compound & space group & theory & remark & energy of mixing from AlRhPdZn and AlRhNiZn in the F-43m structure [meV/atom] \\
\hline
Al3Rh3NiPd2Zn3 & Imm2 & DFT (PBEsol) & doubtful: the cell and its end members may not have kept one structure & 1.884 \\
orthorhombic Al$_{3}$Rh$_{3}$Ni$_{2}$PdZn$_{3}$ & No. 44 & HSE06 hybrid DFT & doubtful: the cell and its end members may not have kept one structure & 2.208 \\